PET-OMat-S (machine-learned potential) predicts that rhombohedral MnAlH6 in R-3 has a volume of 8.0 A^3/atom.
rVV10 gives CrSiTe3 in R-3 (+1.6% uniaxial strain along [1-100]) a volume of 28.6 A^3/atom.
HSE06 gives β-SrGeP2O8 a calculated smallest valence-to-conduction band gap at the same k-point of 6.642 eV.
r²SCAN gives tetragonal AgMg2GaS4 in I-42m a me* of 0.24 m_0.
PBEsol predicts that SrMn2As2 in I4/mmm (at 0.5 GPa) has a calculated Eg of 0.00 eV.
HSE06 gives MgMoPd6 in P4/mmm (remark: without LO-TO splitting) a highest optical phonon frequency at Γ of 251 cm^-1.
r²SCAN gives orthorhombic InGaAlN3 in Pmm2 a me* of 0.18 m_0.
optB88-vdW gives SnPt2SSe5 in P3m1 (remark: doubtful: the gap is so narrow that the bands may be crossed or inverted) a calculated Eg of 0.04 eV.
mBEEF gives orthorhombic MgRhZn in Imma a density of states within about 0.2 eV of the Fermi energy of 0.378 states/eV per atom.
PET-OMat-S (machine-learned potential) gives MgPd3Pt2 in P-3m1 a lowest ω_opt(Γ) (< 0 if imaginary) of 69.39 cm^-1.
PBEsol predicts that orthorhombic CrPdFe2Ni2 in Imm2 (remark: not the ground state; doubtful: two programs disagree under PBEsol) has a volume of 11.9 A^3/atom.
PBEsol gives tetragonal In4AlAs5 in I-4m2 a compression modulus of 58 GPa.
HSE06 gives Gd4P3Sb in Cmmm a magnetic moment of 3.50 μB/atom.
PET-OMat-S (machine-learned potential) gives orthorhombic TaMo4W in Amm2 a compression modulus of 250 GPa.
r²SCAN gives V2IrC in R3m a formation energy of -0.63 eV atom⁻¹.
GLLB-SC predicts that Rb2HfIBr5 in I4mm has a calculated Eg of 4.50 eV.